Q: What does GGA-PBEsol give for Ge3Pb2C3 [P3m1, no. 156]?
A: The DOS near EF (about ±0.2 eV) is 0.346 states/eV per atom.

Task: estimate the GGA-PBE result for antiperovskite Cr3GaN [Pm-3m] (+3% uniaxial strain along [111]).
Answer: atomic volume 11 Å³/atom

Q: What does r²SCAN give for ordered Hf0.25Zr0.25Ti0.5O2 [C222, no. 21]?
A: The unit cell dimension a is 5.507 Å, the b-axis lattice constant is 10.11 Å, the cell length c is 5.507 Å, the volumetric mass density is 5.343 g/cm³, the mean NN distance is 1.985 Å and the min. Zr–1NN distance is 2.035 Å.

Q: What does GGA-PBEsol give for Au4InSn [R3, no. 146]?
A: The atomic volume is 19 Å³/atom.

Experimentally, unstrained AlAs (zincblende, F-43m) has a bulk modulus of 74 GPa.
Q: What does PET-MAD-S 1.6 (machine-learned potential) give for wurtzite AlAs [P6_3mc, no. 186] (same cell size and shape as GaAs)?
A: The bulk elastic modulus is 71 GPa.

Task: estimate the GGA-PBEsol result for D022 VPd3 [I4/mmm, no. 139] (+2.4% equibiaxial strain in (001)).
Answer: DOS near EF (about ±0.2 eV) 0.844 states/eV per atom, mean Fermi velocity ⟨vF⟩ 2.803 10⁵ m/s, spin polarisation of the electronic states near the Fermi level 25.97 %, maximum local spin moment 0.408 μB, E_strain 13.09 meV atom⁻¹ and average in-plane stress (σxx + σyy)/2 (tensile > 0) 6.016 GPa

Q: What does GGA-PBE give for In2GaAs3 [Cc, no. 9]?
A: The atomic volume is 28 Å³/atom.

Q: What does GW (G0W0 from PBE) give for ordered AlAs0.5P0.5 [P3m1, no. 156]?
A: The calculated bandgap energy is 2.4 eV.